{"compound": "BaSr", "space_group": "P-3m1", "method": "hybrid DFT (HSE06)", "remark": "doubtful: it includes the strain energy of another functional's geometry", "E_form [eV per atom]": 0.0}
{"compound": "Fe5Ga", "space_group": "C2/m", "system": "(100) surface, 6.9 Å film", "method": "DFT (PBEsol)", "work function [eV]": 4.2}